Calculated properties

Q: What does transition-state theory on r2SCAN+rVV10 give for trimethylindium adsorbed on a full inhibitor layer of (dimethylamino)trimethylsilane (bound by SiMe3(NMe2) + H* → SiC3H9* + C2H7N; 2.5 per nm²) on amorphous HfO2 with 6.7 OH per nm² (1.19 nm² cell) (remark: not checked against measurements; one patch of a glass that a learned potential made; with estimated vibrations)?
A: The log10 of the first-order rate constant for molecular desorption in s⁻¹ at 150 °C is 12.2.

Q: What does transition-state theory on rev-vdW-DF2//r2SCAN+rVV10 give for Si(NCO)4 adsorbed on methyl-terminated amorphous SiO₂ with residual OH (2.8 Si-CH₃ and 1.4 OH per nm²), a model of SiOCH (surface cell area 1.45 nm²) (remark: not checked against measurements; one patch of a glass that a learned potential made; the slab may have a lower form)?
A: The log10 of the first-order rate constant for molecular desorption in s⁻¹ at 150 °C is 12.4.

Task: estimate the transition-state theory on rev-vdW-DF2//r2SCAN+rVV10 result for bis(N,N'-diisopropylacetamidinato)manganese adsorbed on a full inhibitor layer of aniline (bound by aniline → C6H6N* + ½ H2; 4.5 per nm²), less one molecule per cell, on clean TiN(100) (surface cell area 1.78 nm²) (remark: not checked against measurements; with estimated vibrations).
Answer: log10 of the first-order rate constant for molecular desorption in s⁻¹ at 150 °C 12.7

Task: estimate the transition-state theory on rev-vdW-DF2//r2SCAN+rVV10 result for HfCl4 adsorbed on a full inhibitor layer of (dimethylamino)trimethylsilane (bound by SiMe3(NMe2) → SiC5H14N* + ½ H2; 2.0 per nm²) on pristine Cu(100) (surface cell area 1.01 nm²) (remark: not checked against measurements; it binds more strongly between the inhibitors; rates may be too high at low temperature; with estimated vibrations).
Answer: log10 of the first-order rate constant for molecular desorption in s⁻¹ at 350 °C 11.1

Task: estimate the transition-state theory on r2SCAN+rVV10 result for H2 adsorbed on a full inhibitor layer of C6H6 (bound by C6H6 → C6H5* + ½ H2; 2.7 per nm²) on pristine W(110) (surface cell area 1.48 nm²) (remark: this method missed its lab check on layers' densities and losses).
Answer: log10 of the first-order rate constant for molecular desorption in s⁻¹ at 350 °C 13.1 and log10 of the first-order rate constant for molecular desorption in s⁻¹ at 450 °C 13.1

Task: estimate the transition-state theory on optB88-vdW//r2SCAN+rVV10 result for (2,4-dimethylpentadienyl)(ethylcyclopentadienyl)ruthenium adsorbed on a full inhibitor layer of ethanol (bound by EtOH → C2H5O* + ½ H2; 5.7 per nm²) on pristine Ru(0001) (surface cell area 1.57 nm²) (remark: not checked against measurements; with estimated vibrations).
Answer: log10 of the first-order rate constant for molecular desorption in s⁻¹ at 150 °C 11.0 and log10 of the first-order rate constant for molecular desorption in s⁻¹ at 250 °C 12.6